Computed values

formula & symmetry & case & functional & remark & result \\
\hline
α-Sr2VO4 & I4/mmm & - & MVS & - & density of states within about 0.2 eV of the Fermi level 0.290 states/eV per atom; spin polarisation near the Fermi level 92.09 %; largest spin moment on one atom 0.981 μB \\
tetragonal MnCo3Pt2Ni2 & P-4m2 & - & LDA & - & density of states within about 0.2 eV of the Fermi level 1.273 states/eV per atom; spin polarisation near the Fermi level -7.74 %; shear modulus (Hill average) 115.3 GPa; Young's modulus (Hill average) 294.2 GPa; elastic constant C11 325.7 GPa; elastic constant C12 177.7 GPa \\
orthorhombic TaMoRuCo4Rh & Amm2 & ε_[100] = -3%, uniaxial & HSE & - & density of states within about 0.2 eV of the Fermi level 0.406 states/eV per atom; energy relative to the unstrained cell 15.70 meV/atom; uniaxial stress, positive in tension -14.10 GPa \\
rhombohedral Pd3Cu2In2 & R-3m & - & r²SCAN & - & density of states within about 0.2 eV of the Fermi level 0.339 states/eV per atom \\
tetragonal V3NP & I4/mcm & - & GGA-PBEsol & - & density of states within about 0.2 eV of the Fermi level 0.865 states/eV per atom \\
hexagonal Sr2PdLiAs2 & P-6m2 & - & revTPSS & - & density of states within about 0.2 eV of the Fermi level 0.505 states/eV per atom \\
orthorhombic CaCu3O4 & Cmmm & ε = -1.5% along [010], all other strain components zero & GGA-PBEsol & - & density of states within about 0.2 eV of the Fermi level 0.325 states/eV per atom; spin polarisation near the Fermi level -0.58 %; largest spin moment on one atom 0.123 μB \\
rhombohedral manganese(III) sulfide & R-3c & at 6 GPa & mBEEF & - & density of states within about 0.2 eV of the Fermi level 0.420 states/eV per atom; largest spin moment on one atom 2.446 μB \\
rhombohedral Si3Ge6C & R3m & ε = +2% along [0001], all other strain components zero & r²SCAN & - & density of states within about 0.2 eV of the Fermi level 0.053 states/eV per atom; energy relative to the unstrained cell 4.773 meV/atom; uniaxial stress, positive in tension 3.884 GPa \\
tetragonal YFeIrSi2 & I-4m2 & - & optB88-vdW & - & density of states within about 0.2 eV of the Fermi level 0.441 states/eV per atom \\
tetragonal Ti2WP2 & P4/mbm & - & vdW-DF2 & - & density of states within about 0.2 eV of the Fermi level 0.634 states/eV per atom \\
tetragonal UCo2Ge2 & I4/mmm & +2.4% biaxial strain in (001), no Poisson relaxation & GGA-PBEsol & - & density of states within about 0.2 eV of the Fermi level 1.794 states/eV per atom; spin polarisation near the Fermi level 68.06 %; largest spin moment on one atom 1.707 μB; energy relative to the unstrained cell 16.57 meV/atom; mean in-plane stress, positive in tension 7.104 GPa \\
rhombohedral Pb2MgSn2S5 & R-3m & - & TPSS & - & density of states within about 0.2 eV of the Fermi level 0.019 states/eV per atom \\
orthorhombic Hf3Zr3Ta2N2 & Fmmm & - & HISS & - & density of states within about 0.2 eV of the Fermi level 0.400 states/eV per atom \\
AgCuCl6 & R-3 & at 1.5 GPa & r²SCAN & - & density of states within about 0.2 eV of the Fermi level 0.781 states/eV per atom \\
Eu2Au4AgSn3 & P-4m2 & - & r²SCAN & - & density of states within about 0.2 eV of the Fermi level 0.863 states/eV per atom; spin polarisation near the Fermi level 61.29 %; largest spin moment on one atom 6.521 μB \\
tetragonal CaCuAsF & P4/nmm & ε = +1% along [100], all other strain components zero & r2SCAN+D3(BJ) & - & density of states within about 0.2 eV of the Fermi level 0.402 states/eV per atom; energy relative to the unstrained cell 0.731 meV/atom; uniaxial stress, positive in tension 1.082 GPa \\
tetragonal CeRuSbO & P4/nmm & - & GGA-PBEsol & - & density of states within about 0.2 eV of the Fermi level 1.754 states/eV per atom; spin polarisation near the Fermi level 70.33 %; shear modulus (Hill average) 49.68 GPa; Young's modulus (Hill average) 127.8 GPa; elastic constant C11 179.2 GPa; elastic constant C12 91.65 GPa \\
Nb8Au & I4/mmm & - & LDA & - & density of states within about 0.2 eV of the Fermi level 0.900 states/eV per atom \\
monoclinic IrPt2Al4 & C2/m & - & MS0 & - & density of states within about 0.2 eV of the Fermi level 0.322 states/eV per atom \\
monoclinic Ti5Rh & C2/m & [001]–[010] shear strain: +2.25% & GGA-PBEsol & - & density of states within about 0.2 eV of the Fermi level 1.425 states/eV per atom; energy relative to the unstrained cell 1.647 meV/atom; shear stress 1.501 GPa \\
A15 Cr3Os & - & - & M06-SX & doubtful: the average over energy may be far from the value at the Fermi level itself, and can even change the other way & density of states within about 0.2 eV of the Fermi level 0.672 states/eV per atom \\
monoclinic K2NbCl2Br4 & C2/m & at 0.5 GPa & GGA-PBEsol & - & density of states within about 0.2 eV of the Fermi level 0.957 states/eV per atom \\
rhombohedral FeCo3Pt3 & R3m & - & GGA-PBEsol & - & density of states within about 0.2 eV of the Fermi level 1.104 states/eV per atom; spin polarisation near the Fermi level -65.58 %; largest spin moment on one atom 2.702 μB \\
Mg4Pt2PdCu & R-3m & - & GGA-PBEsol & - & density of states within about 0.2 eV of the Fermi level 0.336 states/eV per atom; shear modulus (Hill average) 25.58 GPa; Young's modulus (Hill average) 71.24 GPa; elastic constant C11 187.1 GPa; elastic constant C12 83.66 GPa; elastic constant C13 60.24 GPa \\
trigonal Cr4Cd2CAs & P-3m1 & - & TM & not the ground state; doubtful & density of states within about 0.2 eV of the Fermi level 0.939 states/eV per atom \\
hexagonal CeMn3B2 & P6/mmm & - & SOGGA & - & density of states within about 0.2 eV of the Fermi level 1.031 states/eV per atom; spin polarisation near the Fermi level -58.10 %; largest spin moment on one atom 1.442 μB \\
rhombohedral Pt2AgCu4 & R3m & - & LDA & - & density of states within about 0.2 eV of the Fermi level 0.339 states/eV per atom \\
eta-AuSn4 & Ccce & [010]–[001] shear strain: +4.5% & r²SCAN & - & density of states within about 0.2 eV of the Fermi level 0.415 states/eV per atom; shear stress 0.398 GPa \\
B2 cobalt aluminide & Pm-3m & - & MS2 & - & density of states within about 0.2 eV of the Fermi level 0.371 states/eV per atom; mean Fermi velocity 2.830 10⁵ m/s \\
tetragonal CaCu6Ga2 & P4/mmm & at the lattice parameters of CaCu6Si2 & BLYP & - & density of states within about 0.2 eV of the Fermi level 0.346 states/eV per atom \\
tetragonal Rb2VBr5 & I4mm & ε = -2.4% along [001], all other strain components zero & r²SCAN & doubtful: the average over energy may be far from the value at the Fermi level itself, and can even change the other way & density of states within about 0.2 eV of the Fermi level 0.696 states/eV per atom \\